DFT results

crystal  space group  system  theory  minimum optical phonon frequency ω_min at the Γ point (imaginary modes negative) [1/cm]  one-third of the trace of the high-frequency dielectric tensor  mean long-wavelength refractive index
InAl2N3  Cc  in the GaAl2N3 lattice  GGA-PBEsol  109.8  5.316  2.306